## LaAlO3 in R-3c, no. 167, vacancy-mediated N diffusion on the O sublattice, rhombohedral, charge state +1
HSE06 hybrid DFT results
migration barrier for 3D percolation: 1.21 eV
highest saddle-point energy for solute jumps: 1.21 eV

## Si3N4, Ta interstitial migration, β-phase, charge state +2, unpaired electrons: 3
RPA+ on HSE06's orbitals results
remark: this method missed its lab check
Em along [0 0 1]: 1.83 eV

## GaP in F-43m, no. 216, Ag interstitial migration, zinc-blende, charge state +1
HSE06 hybrid DFT results
migration barrier for 3D percolation: 0.40 eV

## ZrSiO4, Cu migration by the interstitial mechanism, zircon-type, charge +2, unpaired electrons: 1
r2SCAN meta-GGA results
remark: this method missed its lab check
Em along [0 0 1]: 0.31 eV

## Al2O3, Co interstitial migration, corundum, charge state +1, unpaired electrons: 2
RPA+ on HSE06's orbitals results
remark: In earlier runs, with structures that HSE06 relaxed itself, its barrier was 2.82 eV, so r2SCAN's may not suit this or the later methods; this method missed its lab check
Em in the (0 0 1) plane: 3.12 eV

## BAs in F-43m, no. 216, Hf interstitial migration, zinc-blende, charge state 0
r2SCAN meta-GGA results
migration barrier for 3D percolation: 2.35 eV

## GaSb, S interstitial migration, zinc-blende, charge state 0
r2SCAN meta-GGA results
remark: The final single points moved r2SCAN's barrier by -0.23 eV, so it depends on the k-points, or on which electronic state a run finds
migration energy Em for 3D transport: 0.81 eV

## BN in P63/mmc, no. 194, Li interstitial migration, hexagonal, charge state +1
r2SCAN meta-GGA results
Em in the (0 0 1) plane: 0.48 eV

## HfO2 in P21/c, no. 14, vacancy-mediated C diffusion on the O sublattice, monoclinic, charge state 0
r2SCAN meta-GGA results
Em along [0 1 0]: 2.71 eV
highest saddle-point energy for solute jumps: 2.71 eV
upper limit on E_mig for (1 0 0) in-plane diffusion: 3.03 eV
upper limit of the migration energy for three-dimensional diffusion: 3.13 eV

## Si in Fd-3m, O migration by the vacancy mechanism, diamond-cubic, on Si's site, paired with a vacancy of Si, charge 0, unpaired electrons: 2
HSE06 hybrid DFT results
remark: If the spin changes on the way, to 0 unpaired electrons, the barrier in r2SCAN could be as low as 1.97 eV; If the spin changes on the way, to 0 unpaired electrons, the barrier in HSE06 could be as low as 2.16 eV; In r2SCAN, in the smaller cell, this record's own spin lies at only 1.89 eV at the highest saddle of the path with 0 unpaired electrons
migration barrier for 3D percolation: 2.44 eV
highest saddle-point energy for solute jumps: 1.90 eV

## Ga2O3 in C2/m, Pd migration by the interstitial mechanism, β-phase, charge 0
HSE06 hybrid DFT results
Em along [0 1 0]: 0.45 eV

## TiO2 in P42/mnm, no. 136, Be interstitial migration, rutile, charge state +2
r2SCAN meta-GGA results
Em along [0 0 1]: 0.53 eV
upper limit of the migration energy for three-dimensional diffusion: 1.74 eV

## CaV2O6 in C2/m, no. 12, Ca interstitial migration, ion charge: 2, path: the easiest
r²SCAN on a learned potential's paths results
diffusion energy barrier: 0.82 eV

## Li8TaNb7O24 in R3, no. 146, Li diffusion via vacancies, ion charge: 1, path: the easiest
r²SCAN on a learned potential's paths results
diffusion energy barrier: 1.29 eV

## ZnSe, As migration by the interstitial mechanism, zinc-blende, charge +1
RPA+ on HSE06's orbitals results
remark: this method missed its lab check
migration energy Em for 3D transport: 0.72 eV

## SiC in P63mc, no. 186, Na interstitial migration, 4H, charge state +1
r2SCAN meta-GGA results
Em in the (0 0 1) plane: 2.89 eV
upper limit of the migration energy for three-dimensional diffusion: 3.61 eV

## C, Fe interstitial migration, diamond-cubic, charge state 0, unpaired electrons: 2
RPA+ on HSE06's orbitals results
migration energy Em for 3D transport: 0.89 eV

## TiN in Fm-3m, no. 225, B interstitial migration, rock-salt
r2SCAN meta-GGA results
migration barrier for 3D percolation: 1.06 eV

## GaAs in F-43m, no. 216, Ar interstitial migration, zinc-blende, charge state 0
r2SCAN meta-GGA results
migration barrier for 3D percolation: 1.03 eV

## SrMg2Bi2 in P-3m1, Mg migration by the interstitial mechanism, charge: 2, path: the easiest
r²SCAN+rVV10 on a learned potential's paths results
diffusion energy barrier: 0.75 eV

## HfSiO4, F interstitial migration, zircon-type, charge state -1
r2SCAN meta-GGA results
remark: this method missed its lab check
Em along [0 0 1]: 0.07 eV

## BaF2, Ba diffusion via vacancies, fluorite-type, charge state -2
r2SCAN meta-GGA results
remark: not checked against measurements
migration energy for a single jump over the shortest distance (4.38 Å): 2.07 eV

## Ta2Se in P4/nmm, Se migration by the vacancy mechanism, path: the easiest
r²SCAN+rVV10 on a learned potential's paths results
diffusion energy barrier: 1.54 eV

## YF3, Na interstitial migration, orthorhombic, charge state +1
r2SCAN meta-GGA results
remark: this method missed its lab check
Em along [0 1 0]: 1.22 eV